First-principles data

## RhNiMgIn (Pmmm)
hybrid DFT (HSE06) results
remark: doubtful: the cell and its end members may not have kept one structure
ΔE_mix vs. P4/mmm RhNiMg2 and P4/mmm RhNiIn2: -83.01 meV atom⁻¹